DFT results

Crystal & Symmetry & Case & Method & Remark & Result \\
\hline
HgNaCsF6 & P312, trigonal & - & HSE06 & doubtful: the run may have ended in a false, metastable or unconverged electronic or spin state & near-Fermi-level density of states (DOS, window half-width ≈ 0.4 eV) 0.615 states/eV per atom \\
ordered PbS0.2Te0.8(110) surface & C2/m, monoclinic & 8.5 Å film & HSE06 & - & calculated band gap 1.4 eV \\
Zn2PdAg3Mg2 & Fmmm, orthorhombic & - & HSE06 & - & calculated band gap 0.0 eV \\
Cu2Ta(11-20) surface & P6/mmm, hexagonal & 6.3 Å film & r²SCAN+SOC & - & calculated band gap 0.0 eV \\